Calculated properties

With r²SCAN+rVV10, we obtain for Bi3 Si1 Th5 (P63/mcm, no. 193) a ρ of 11.44 g/cm³, a formation energy with respect to competing phases of -44 meV atom⁻¹, a cohesive energy of 5.68 eV atom⁻¹ and an electronic density of states at the Fermi level N(EF) of 0.81 per eV per atom.
With DFT-r2SCAN, we obtain for La1 Pb2 (Cmmm, no. 65) a net magnetization of 0.00 μ_B/atom.
With r²SCAN, for the best-conducting or the mean polarisation, we obtain for Sc6Rh4Sn (P-6m2) (remark: above a zero of ε1 at 0.65 eV that is too damped to count) a lowest plasmon energy (best-conducting or mean polarization) of 12.08 eV.
Calculations on lithium monophosphide (LiP) (P3221, no. 154) with r²SCAN+D4 yield a ρ of 1.97 g/cm³ and a formation energy with respect to competing phases of 142 meV atom⁻¹. As measured, LiP (LiAs type, P21/c) has a density of 2.022 g/cm³ (single crystal, X-ray density, X-ray diffraction).
With DFT-r2SCAN, we obtain for Ga2 Na1 (P6/mmm, no. 191) a volume of 20.3 Å^3/atom.
Calculations on malayaite (CaSnSiO5) with DD-r²SCANH with spin-orbit coupling yield a computed band gap Eg of 7.10 eV.
With DFT-HSE06, we obtain for Li1 Na2 Sb1 Se3 (P212121, no. 19) a computed band gap Eg of 2.73 eV.
With DFT-r2SCAN, we obtain for YbNiBN (P4/nmm) a ρ of 9.58 g/cm³, a formation energy with respect to competing phases of -56 meV atom⁻¹, a cohesive energy of 5.55 eV atom⁻¹ and an electronic density of states at the Fermi level N(EF) of 0.98 per eV per atom.
Calculations on O3 Po1 Ra1 (I4/mcm, no. 140) with r²SCAN with spin-orbit coupling yield an E_inv (r2SCAN, negative for inverted bands) of -1.98 eV.
With DFT-r2SCAN, we obtain for NaSnAs (Pca21) a mh* along the heaviest direction of 0.86 m_e, an energy separation between the highest and second-highest valence bands at the VBM k-point of 0.18 eV, a minimum interband spacing to the next-higher band over near-edge electron states of 0.00 eV, a minimum splitting between the top two valence bands near the VBM of 0.00 eV and a larger of the average electron and hole effective masses of 0.77 m_e.
Calculations on rubidium ditungstate (Rb2W2O7) (P21/c, no. 14) with r²SCAN with independent particles and HSE06's gap, at long wavelengths yield a Δn(ω→0) in the IPA of 0.073 and a static refractive index in the independent-particle approximation of 1.99.
With DFT-r2SCAN, we obtain for Hf1 N2 Th1 (R-3m, no. 166) a ΔEf of -1.80 eV atom⁻¹.
With DFT-r2SCAN, we obtain for Ag1 Sc1 Te2 (R-3m, no. 166) a high-frequency dielectric constant ε∞ of 12.37.
With DFT-r2SCAN, we obtain for Al4 Ca2 Se7 Te1 (Pm, no. 6) a ρ of 3.91 g/cm³ and a cohesive energy of 4.08 eV atom⁻¹.
Calculations on BaZn2Sn2 (P4/nmm) with r²SCAN+rVV10 yield a ΔEf of -0.49 eV atom⁻¹.
Calculations on Pd1 Si1 Sr1 (P213, no. 198) with DFT-r2SCAN yield a transport spin polarisation Pt (negative for minority spin) of 0.0 %.
Calculations on Mg5 N3 O3 Ta1 (Cm, no. 8) with r²SCAN+rVV10 yield a ρ of 5.55 g/cm³ and a cohesive energy of 5.52 eV atom⁻¹.
With DFT-r2SCAN, we obtain for η-MgZn2 (P63/mmc) a computed band gap Eg of 0.00 eV. As measured, it has a band gap of 0 eV (metallic, no gap).
With DFT-r2SCAN, we obtain for CaTi2N2 (I4/mmm) a ΔEf of -0.90 eV atom⁻¹.
Calculations on Ge4As3P5 (Cm) with r²SCAN+rVV10 yield a ρ of 3.95 g/cm³, a formation energy with respect to competing phases of 8 meV atom⁻¹ and a cohesive energy of 3.62 eV atom⁻¹.
With PBE0, we obtain for Li2BAsO4 (Cc) an Eg (PBE0) of 6.42 eV.
Calculations on Li6Zr4S11 (P-1) with DFT-r2SCAN yield a r2SCAN high-frequency relative permittivity of 7.42.
Calculations on KAuTe2 (P4/mbm) with r²SCAN+rVV10 yield a lowest zone-center optical phonon frequency of 19 cm-1 and a highest optical phonon frequency for q → 0 including the nonanalytic term of 189 cm-1.
With harmonic phonons (r²SCAN+U, with PBE+U's Born charges), we obtain for CoMnF4 (R-3m) a r2SCAN+U frequency of the lowest zone-center optical mode (imaginary reported as negative) of 135 cm-1, a highest zone-centre mode frequency from r²SCAN+U, neglecting LO–TO splitting of 377 cm-1, a wavenumber of the softest cell-doubling mode from r²SCAN+U (negative when imaginary) of -38 cm-1, a largest imaginary phonon frequency (r2SCAN+U, reported as negative, 0 if none) of -38 cm-1 and an upper limit of the r²SCAN+U phonon spectrum of 452 cm-1.